Calculated properties

DFT-r2SCAN run on Ti3C2Ge in P63/mmc, +1.6% biaxial strain in the (0001) plane finished: density of states N(E) averaged over approximately EF ± 0.4 eV = 0.320 states/eV per atom, strain energy per atom = 7.973 meV/atom, mean in-plane stress σ∥ (positive = tensile) = 6.391 GPa
DFT-HSE06 run on NiPtCo2Mo2 in No. 123, with the lattice vectors of Fe2Co2PtNi finished: lowest q = 0 optical phonon frequency ν_opt (minus sign if imaginary) = 90.15 cm⁻¹
DFT-r2SCAN run on Ta2Nb2AsN3 in Pmm2, +1.6% biaxial strain in the (001) plane finished: volume per atom = 13 A^3/atom
r²SCAN+D3(BJ) run on Th3S3H3IBr2 in No. 8 finished: density ρ = 6.245 g/cm3, mean nearest-neighbour (NN) spacing = 2.616 Å, lattice parameter a = 6.962 Å, unit cell dimension b = 12.06 Å, lattice constant c = 7.231 Å, cell angle beta (conventional cell) = 108.6 °
MACE-MPA-0 (machine-learned potential) run on Sn4O in No. 221 finished: speed of sound (longitudinal, polycrystalline) = 3.424 km s⁻¹, shear sound speed (polycrystalline) = 1.280 km s⁻¹, Debye characteristic temperature from elastic data = 151.9 K
v2-sregTM run on ordered Sn0.5Ge2.5Pb in No. 35 finished: density of states N(E) averaged over approximately EF ± 0.2 eV = 0.118 states/eV per atom
LDA (VWN) run on InGeTe2 in No. 166, ε_[1-100] = -1%, uniaxial finished: theoretical band-gap energy = 0.0 eV
PBEsol+D3(BJ) run on GaCuTeSe in No. 9 finished: volume per atom = 24 A^3/atom
DFT-HSE06 run on TaSiP in No. 129 finished: volume per atom = 15 A^3/atom
DFT-PBEsol run on Hg3Mn5S8 in No. 156 (remark: not the ground state) finished: theoretical band-gap energy = 0.0 eV
r²SCAN+rVV10 run on Be2PN3 in No. 36 finished: theoretical minimum direct energy gap = 5.732 eV
DFT-PBEsol run on ZnMg2C3N6 in No. 12 finished: lowest q = 0 optical phonon frequency ν_opt (minus sign if imaginary) = 134.8 cm⁻¹, relative permittivity εr (electronic contribution, averaged over directions) = 3.899, n_avg (long-wavelength limit, mean over directions) = 1.975
DFT-HSE06 run on zinc oxide in No. 160, ε_[0001] = +4.5%, uniaxial finished: theoretical minimum direct energy gap = 2.311 eV [measured: unstrained ZnO (P63mc): band gap 3.2 eV (bulk)]
PBEsol+DMFT run on TiZn2Sb in I-4m2 finished: theoretical band-gap energy = 0.0 eV
rVV10 run on ordered Nb0.25Ta0.75 in No. 71, at a pressure of 8 GPa finished: volume per atom = 18 A^3/atom
mTASK run on Sr6SiGeO2 in No. 44 finished: effective mass of electrons = 0.21 mₑ